Computed values

4H-silicon carbide, Ga_Si-F_C pair, 4H polytype, charge +1, spin 1/2, on the hexagonal site of Si and the quasi-cubic site of C, about C1 symmetry, nucleus: Si with 4 C at 1.87 to 1.90 Å, 2.92 Å from the atom with the most spin
functional: DFT-HSE06
remark: this charge is never the stable one; rough, as it's sensitive to the k-mesh; the isotropic part lacks core polarization
isotropic ²⁹Si hyperfine coupling a: -38.9 MHz
axial ²⁹Si hyperfine coupling b (A∥ = a + 2b): -1.77 MHz